Computed values

HSE06 on r2SCAN+rVV10 geometries run on zinc blende GaN co-doped with 12.5% Ca and 12.5% Hf on the cation sites, 0 GPa, Ga36Ca6Hf6N48 quasirandom supercell, single configuration (remark: not checked against measurements) finished: highest filled level relative to the wurtzite phase's (aligned at the anions) = -0.23 eV, lowest empty level relative to the wurtzite phase's (aligned at the anions) = -0.11 eV
HSE06 on r2SCAN+rVV10 geometries run on layered hexagonal (held flat) AlN with Dy on 16.7% of the cation sites, stress-free, one quasi-random Al40Dy8N48 cell (remark: not checked against measurements; 4f levels left out) finished: highest filled level relative to the wurtzite phase's (aligned at the anions) = 1.21 eV, lowest empty level relative to the wurtzite phase's (aligned at the anions) = -0.26 eV
HSE06 on r2SCAN+rVV10 geometries run on zb-GaN:Lu with Lu on 16.7% of cation sites, 0 GPa, Ga40Lu8N48 quasirandom supercell, single configuration (remark: not checked against measurements) finished: highest filled level relative to the wurtzite phase's (aligned at the anions) = -0.09 eV, lowest empty level relative to the wurtzite phase's (aligned at the anions) = -0.15 eV
HSE06 on r2SCAN+rVV10 geometries run on Sc-doped rocksalt AlN with 16.7% of the cation sites substituted, 0 GPa, Al40Sc8N48 quasirandom supercell, single configuration (remark: not checked against measurements) finished: highest filled level relative to the wurtzite phase's (aligned at the anions) = 1.06 eV, lowest empty level relative to the wurtzite phase's (aligned at the anions) = -0.38 eV
HSE06 on r2SCAN+rVV10 geometries run on In-doped rocksalt AlN with 25% of the cation sites substituted, 0 GPa, Al36In12N48 quasirandom supercell, single configuration (remark: not checked against measurements) finished: highest filled level relative to the wurtzite phase's (aligned at the anions) = 0.58 eV, lowest empty level relative to the wurtzite phase's (aligned at the anions) = 1.25 eV
HSE06 on r2SCAN+rVV10 geometries run on h-BN-like Al0.67Sc0.33N with 4.17% Y substitution on the cation sublattice, layers constrained to be planar, 0 GPa, Al30Sc16Y2N48 quasirandom supercell, single configuration (remark: not checked against measurements) finished: highest filled level relative to the wurtzite phase's (aligned at the anions) = 1.29 eV, lowest empty level relative to the wurtzite phase's (aligned at the anions) = -0.68 eV
HSE06 on r2SCAN+rVV10 geometries run on h-BN-like AlN with 50% Cr substitution on the cation sublattice, layers constrained to be planar, 0 GPa, Al24Cr24N48 quasirandom supercell, single configuration (remark: not checked against measurements; an electronic state is unsure) finished: highest filled level relative to the wurtzite phase's (aligned at the anions) = -0.58 eV, lowest empty level relative to the wurtzite phase's (aligned at the anions) = -0.01 eV
HSE06 on r2SCAN+rVV10 geometries run on h-BN-like GaN with 4.17% Sc substitution on the cation sublattice, layers constrained to be planar, 0 GPa, Ga46Sc2N48 quasirandom supercell, single configuration (remark: not checked against measurements) finished: highest filled level relative to the wurtzite phase's (aligned at the anions) = 0.59 eV, lowest empty level relative to the wurtzite phase's (aligned at the anions) = -0.01 eV
HSE06 on r2SCAN+rVV10 geometries run on zinc blende Ga0.75Sc0.25N with compensating vacancies on 4.17% of the cation sites and compensating vacancies on 4.17% of the N sites, stress-free, one quasi-random Ga34Sc12N46 cell (remark: not checked against measurements) finished: highest filled level relative to the wurtzite phase's (aligned at the anions) = 0.32 eV, lowest empty level relative to the wurtzite phase's (aligned at the anions) = -0.37 eV
HSE06 on r2SCAN+rVV10 geometries run on h-BN-like AlN constrained to flat layers with 50% cation-site Sc forming continuous columns along [0001], no applied stress or strain, modeled with an Al24Sc24N48 cell (remark: not checked against measurements) finished: highest filled level relative to the wurtzite phase's (aligned at the anions) = 1.18 eV, lowest empty level relative to the wurtzite phase's (aligned at the anions) = -0.54 eV
HSE06 on r2SCAN+rVV10 geometries run on Ga-doped rocksalt Al0.83Sc0.17N with 16.7% of the cation sites substituted, 0 GPa, Al32Sc8Ga8N48 quasirandom supercell, single configuration (remark: not checked against measurements) finished: highest filled level relative to the wurtzite phase's (aligned at the anions) = 0.90 eV, lowest empty level relative to the wurtzite phase's (aligned at the anions) = -0.40 eV
HSE06 on r2SCAN+rVV10 geometries run on layered hexagonal (held flat) Zn0.67Mg0.33O with uncompensated vacancies on 2.08% of the O sites, stress-free, one quasi-random Zn32Mg16O47 cell (remark: not checked against measurements) finished: highest filled level relative to the wurtzite phase's (aligned at the anions) = 0.76 eV, lowest empty level relative to the wurtzite phase's (aligned at the anions) = 0.22 eV
HSE06 on r2SCAN+rVV10 geometries run on zb-GaN:Yb with Yb on 4.17% of cation sites, 0 GPa, Ga46Yb2N48 quasirandom supercell, single configuration (remark: not checked against measurements; 4f levels left out) finished: highest filled level relative to the wurtzite phase's (aligned at the anions) = 0.01 eV, lowest empty level relative to the wurtzite phase's (aligned at the anions) = -0.18 eV
HSE06 on r2SCAN+rVV10 geometries run on layered hexagonal (held flat) GaN with Mg on 25% of the cation sites and Si on 25% of the cation sites, stress-free, one quasi-random Ga24Mg12Si12N48 cell (remark: not checked against measurements) finished: highest filled level relative to the wurtzite phase's (aligned at the anions) = 0.39 eV, lowest empty level relative to the wurtzite phase's (aligned at the anions) = -0.03 eV
HSE06 on r2SCAN+rVV10 geometries run on zinc blende GaN with Sc on 16.7% of the cation sites, stress-free, one quasi-random Ga40Sc8N48 cell (remark: not checked against measurements) finished: highest filled level relative to the wurtzite phase's (aligned at the anions) = -0.07 eV, lowest empty level relative to the wurtzite phase's (aligned at the anions) = -0.16 eV
HSE06 on r2SCAN+rVV10 geometries run on layered hexagonal (held flat) AlN with B on 4.17% of the cation sites, stress-free, one quasi-random Al46B2N48 cell (remark: not checked against measurements) finished: highest filled level relative to the wurtzite phase's (aligned at the anions) = 1.33 eV, lowest empty level relative to the wurtzite phase's (aligned at the anions) = 0.11 eV
HSE06 on r2SCAN+rVV10 geometries run on rock salt GaN with Sc on 41.7% of the cation sites, stress-free, one quasi-random Ga28Sc20N48 cell (remark: not checked against measurements) finished: highest filled level relative to the wurtzite phase's (aligned at the anions) = 0.73 eV, lowest empty level relative to the wurtzite phase's (aligned at the anions) = -0.36 eV
HSE06 on r2SCAN+rVV10 geometries run on zinc blende GaN with Zn on 25% of the cation sites and Zr on 25% of the cation sites, stress-free, one quasi-random Ga24Zn12Zr12N48 cell (remark: not checked against measurements) finished: highest filled level relative to the wurtzite phase's (aligned at the anions) = -0.05 eV, lowest empty level relative to the wurtzite phase's (aligned at the anions) = -0.26 eV
HSE06 on r2SCAN+rVV10 geometries run on layered hexagonal (held flat) Ga0.75Sc0.25N with compensating vacancies on 2.08% of the cation sites and compensating vacancies on 2.08% of the N sites, stress-free, one quasi-random Ga35Sc12N47 cell (remark: not checked against measurements) finished: highest filled level relative to the wurtzite phase's (aligned at the anions) = 0.19 eV, lowest empty level relative to the wurtzite phase's (aligned at the anions) = -0.23 eV
HSE06 on r2SCAN+rVV10 geometries run on layered hexagonal (held flat) GaN with Yb on 8.33% of the cation sites, stress-free, one quasi-random Ga44Yb4N48 cell (remark: not checked against measurements; 4f levels left out) finished: highest filled level relative to the wurtzite phase's (aligned at the anions) = 0.62 eV, lowest empty level relative to the wurtzite phase's (aligned at the anions) = -0.03 eV
HSE06 on r2SCAN+rVV10 geometries run on In-doped rocksalt AlN with 16.7% of the cation sites substituted, 0 GPa, Al40In8N48 quasirandom supercell, single configuration (remark: not checked against measurements) finished: highest filled level relative to the wurtzite phase's (aligned at the anions) = 0.47 eV, lowest empty level relative to the wurtzite phase's (aligned at the anions) = 1.34 eV
HSE06 on r2SCAN+rVV10 geometries run on zb-AlN:Gd with Gd on 4.17% of cation sites, 0 GPa, Al46Gd2N48 quasirandom supercell, single configuration (remark: not checked against measurements; 4f levels left out) finished: highest filled level relative to the wurtzite phase's (aligned at the anions) = 0.01 eV, lowest empty level relative to the wurtzite phase's (aligned at the anions) = -0.99 eV
HSE06 on r2SCAN+rVV10 geometries run on layered hexagonal GaN alloyed with Ca and Ti (25% and 25% of the cation sublattice, respectively), flat layers imposed, 0 GPa, Ga24Ca12Ti12N48 quasirandom supercell, single configuration (remark: not checked against measurements) finished: highest filled level relative to the wurtzite phase's (aligned at the anions) = 0.29 eV, lowest empty level relative to the wurtzite phase's (aligned at the anions) = -0.46 eV
HSE06 on r2SCAN+rVV10 geometries run on rock-salt AlN co-doped with 4.17 at.% Mg and 2.08 at.% V (cation basis), 0 GPa, Al45Mg2VN48 quasirandom supercell, single configuration (remark: not checked against measurements) finished: highest filled level relative to the wurtzite phase's (aligned at the anions) = 0.74 eV, lowest empty level relative to the wurtzite phase's (aligned at the anions) = -0.54 eV
HSE06 on r2SCAN+rVV10 geometries run on zinc blende GaN co-doped with 4.17% Ca and 4.17% Zr on the cation sites, 0 GPa, Ga44Ca2Zr2N48 quasirandom supercell, single configuration (remark: not checked against measurements) finished: highest filled level relative to the wurtzite phase's (aligned at the anions) = 0.44 eV, lowest empty level relative to the wurtzite phase's (aligned at the anions) = -0.18 eV
HSE06 on r2SCAN+rVV10 geometries run on zb-AlN:Er with Er on 8.33% of cation sites, 0 GPa, Al44Er4N48 quasirandom supercell, single configuration (remark: not checked against measurements; 4f levels left out) finished: highest filled level relative to the wurtzite phase's (aligned at the anions) = -0.14 eV, lowest empty level relative to the wurtzite phase's (aligned at the anions) = -0.91 eV
HSE06 on r2SCAN+rVV10 geometries run on zinc blende AlN co-doped with 25% Zn and 25% Ti on the cation sites, 0 GPa, Al24Zn12Ti12N48 quasirandom supercell, single configuration (remark: not checked against measurements) finished: highest filled level relative to the wurtzite phase's (aligned at the anions) = -0.02 eV, lowest empty level relative to the wurtzite phase's (aligned at the anions) = -0.27 eV
HSE06 on r2SCAN+rVV10 geometries run on zinc blende GaN with Zn on 16.7% of the cation sites and Zr on 16.7% of the cation sites, stress-free, one quasi-random Ga32Zn8Zr8N48 cell (remark: not checked against measurements) finished: highest filled level relative to the wurtzite phase's (aligned at the anions) = -0.34 eV, lowest empty level relative to the wurtzite phase's (aligned at the anions) = -0.08 eV
HSE06 on r2SCAN+rVV10 geometries run on zinc blende AlN with Zn on 12.5% of the cation sites and compensating vacancies on 4.17% of the N sites, stress-free, one quasi-random Al42Zn6N46 cell (remark: not checked against measurements) finished: highest filled level relative to the wurtzite phase's (aligned at the anions) = 0.12 eV, lowest empty level relative to the wurtzite phase's (aligned at the anions) = 0.11 eV
HSE06 on r2SCAN+rVV10 geometries run on zb-Al0.83Sc0.17N:Gd with Gd on 4.17% of cation sites, 0 GPa, Al38Sc8Gd2N48 quasirandom supercell, single configuration (remark: not checked against measurements; 4f levels left out) finished: highest filled level relative to the wurtzite phase's (aligned at the anions) = 0.01 eV, lowest empty level relative to the wurtzite phase's (aligned at the anions) = -0.93 eV
HSE06 on r2SCAN+rVV10 geometries run on rock-salt GaN co-doped with 25 at.% Mg and 12.5 at.% Nb (cation basis), 0 GPa, Ga30Mg12Nb6N48 quasirandom supercell, single configuration (remark: not checked against measurements) finished: highest filled level relative to the wurtzite phase's (aligned at the anions) = -0.29 eV, lowest empty level relative to the wurtzite phase's (aligned at the anions) = -0.11 eV
HSE06 on r2SCAN+rVV10 geometries run on rock-salt phase of Al0.67Sc0.33N containing 12.5 at.% Be (cation basis) with a compensating N-site vacancy fraction of 4.17%, 0 GPa, Al26Sc16Be6N46 quasirandom supercell, single configuration (remark: not checked against measurements) finished: highest filled level relative to the wurtzite phase's (aligned at the anions) = 0.61 eV, lowest empty level relative to the wurtzite phase's (aligned at the anions) = 0.86 eV